{"compound": "CH3CHCHCCH on Mo(321)", "method": "detailed balance with unit sticking on r2SCAN+rVV10//rev-vdW-DF2", "remark": "the same calculation in rev-vdW-DF2 missed its lab check on binding energies", "log10 of the thermal desorption rate constant k_des in s⁻¹ at 200 °C": -34.5, "log10 of the thermal desorption rate constant k_des in s⁻¹ at 300 °C": -25.0, "log10 of the thermal desorption rate constant k_des in s⁻¹ at 400 °C": -18.4}
{"compound": "AlH(N(CH3)2)2 adsorbed on Al-terminated Al3Ti(110)", "method": "detailed balance with unit sticking on RPBE//rev-vdW-DF2", "remark": "the same calculation in rev-vdW-DF2 missed its lab check on binding energies", "log10 of the thermal desorption rate constant k_des in s⁻¹ at 200 °C": 4.5, "log10 of the thermal desorption rate constant k_des in s⁻¹ at 300 °C": 7.1, "log10 of the thermal desorption rate constant k_des in s⁻¹ at 400 °C": 8.9}
{"compound": "HF adsorbed on Ni-terminated δ-Ni2Si(100) (axes b < a < c)", "method": "detailed balance with unit sticking on RPBE//rev-vdW-DF2", "remark": "the same calculation in rev-vdW-DF2 missed its lab check on binding energies", "log10 of the thermal desorption rate constant k_des in s⁻¹ at 200 °C": 14.0, "log10 of the thermal desorption rate constant k_des in s⁻¹ at 300 °C": 14.0, "log10 of the thermal desorption rate constant k_des in s⁻¹ at 400 °C": 13.9}
{"compound": "SiH3N(C(CH3)(NCH3))(CH3) adsorbed on Ru(10-15)", "method": "detailed balance with unit sticking on rev-vdW-DF2", "remark": "this method missed its lab check on binding energies", "log10 of the thermal desorption rate constant k_des in s⁻¹ at 200 °C": -29.3, "log10 of the thermal desorption rate constant k_des in s⁻¹ at 300 °C": -20.5, "log10 of the thermal desorption rate constant k_des in s⁻¹ at 400 °C": -14.3}
{"compound": "cyclo[CH(SiCl3)CHCHCHCH]/C54-TiSi2(111), Si-terminated", "method": "detailed balance with unit sticking on optB88-vdW//rev-vdW-DF2", "remark": "the same calculation in rev-vdW-DF2 missed its lab check on binding energies", "log10 of the thermal desorption rate constant k_des in s⁻¹ at 200 °C": 9.9, "log10 of the thermal desorption rate constant k_des in s⁻¹ at 300 °C": 11.5, "log10 of the thermal desorption rate constant k_des in s⁻¹ at 400 °C": 12.5}
{"compound": "adsorbed MoOBr3 on the Mo–Si-terminated t-MoSi2(110) surface (t = tetragonal)", "method": "detailed balance with unit sticking on rev-vdW-DF2", "remark": "this method missed its lab check on binding energies", "log10 of the thermal desorption rate constant k_des in s⁻¹ at 200 °C": -32.7, "log10 of the thermal desorption rate constant k_des in s⁻¹ at 300 °C": -23.7, "log10 of the thermal desorption rate constant k_des in s⁻¹ at 400 °C": -17.3}
{"compound": "SiCl3N(CH3)2 on Ru/Si-terminated RuSi(110) (CsCl prototype)", "method": "detailed balance with unit sticking on r2SCAN+rVV10//rev-vdW-DF2", "remark": "the same calculation in rev-vdW-DF2 missed its lab check on binding energies", "log10 of the thermal desorption rate constant k_des in s⁻¹ at 200 °C": 8.5, "log10 of the thermal desorption rate constant k_des in s⁻¹ at 300 °C": 9.9, "log10 of the thermal desorption rate constant k_des in s⁻¹ at 400 °C": 11.0}
{"compound": "CH2CHOH on Rh(111)", "method": "detailed balance with unit sticking on r2SCAN+rVV10//rev-vdW-DF2", "remark": "the same calculation in rev-vdW-DF2 missed its lab check on binding energies; the slab's lower magnetic state isn't used", "log10 of the thermal desorption rate constant k_des in s⁻¹ at 200 °C": 1.0, "log10 of the thermal desorption rate constant k_des in s⁻¹ at 300 °C": 3.9, "log10 of the thermal desorption rate constant k_des in s⁻¹ at 400 °C": 5.9}
{"compound": "Co(iPr-dad)2 adsorbed on Si-terminated CoSi2(111)", "system": "iPr-dad: 1,4-diisopropyl-1,4-diazabutadiene", "method": "detailed balance with unit sticking on rev-vdW-DF2", "remark": "this method missed its lab check on binding energies", "log10 of the thermal desorption rate constant k_des in s⁻¹ at 200 °C": 5.4, "log10 of the thermal desorption rate constant k_des in s⁻¹ at 300 °C": 8.0, "log10 of the thermal desorption rate constant k_des in s⁻¹ at 400 °C": 9.7}
{"compound": "SiF(CH3)3 on Ir(111)", "method": "detailed balance with unit sticking on optB88-vdW//rev-vdW-DF2", "remark": "the same calculation in rev-vdW-DF2 missed its lab check on binding energies", "log10 of the thermal desorption rate constant k_des in s⁻¹ at 200 °C": 9.9, "log10 of the thermal desorption rate constant k_des in s⁻¹ at 300 °C": 10.7, "log10 of the thermal desorption rate constant k_des in s⁻¹ at 400 °C": 11.3}
{"compound": "atomic Cl on the mixed Al/Ni-terminated NiAl(110) surface", "method": "detailed balance with unit sticking on rev-vdW-DF2", "remark": "this method missed its lab check on binding energies", "log10 of the thermal desorption rate constant k_des in s⁻¹ at 200 °C": -20.9, "log10 of the thermal desorption rate constant k_des in s⁻¹ at 300 °C": -14.8, "log10 of the thermal desorption rate constant k_des in s⁻¹ at 400 °C": -10.5}
{"compound": "SiI2 adsorbed on Co/Si-terminated CoSi(100)", "method": "detailed balance with unit sticking on RPBE//rev-vdW-DF2", "remark": "the same calculation in rev-vdW-DF2 missed its lab check on binding energies; some starts fell apart, so it may be short-lived", "log10 of the thermal desorption rate constant k_des in s⁻¹ at 200 °C": -7.3, "log10 of the thermal desorption rate constant k_des in s⁻¹ at 300 °C": -3.0, "log10 of the thermal desorption rate constant k_des in s⁻¹ at 400 °C": -0.1}
{"compound": "SiBr3I adsorbed on Si-terminated Mo3Si(110)", "method": "detailed balance with unit sticking on optB88-vdW//rev-vdW-DF2", "remark": "the same calculation in rev-vdW-DF2 missed its lab check on binding energies", "log10 of the thermal desorption rate constant k_des in s⁻¹ at 200 °C": 7.5, "log10 of the thermal desorption rate constant k_des in s⁻¹ at 300 °C": 9.1, "log10 of the thermal desorption rate constant k_des in s⁻¹ at 400 °C": 10.2}
{"compound": "cyclo-CH2CH2CH2CH2CH2/CoAl(110) (Al/Co termination)", "method": "detailed balance with unit sticking on r2SCAN+rVV10//rev-vdW-DF2", "remark": "the same calculation in rev-vdW-DF2 missed its lab check on binding energies; the slab's lower magnetic state isn't used", "log10 of the thermal desorption rate constant k_des in s⁻¹ at 200 °C": 9.8, "log10 of the thermal desorption rate constant k_des in s⁻¹ at 300 °C": 10.9, "log10 of the thermal desorption rate constant k_des in s⁻¹ at 400 °C": 11.6}